TiHf₂Sb (No. 140) | r²SCAN (remark: the magnetic order is undecided) | magnetization M 0.1 Bohr magnetons per atom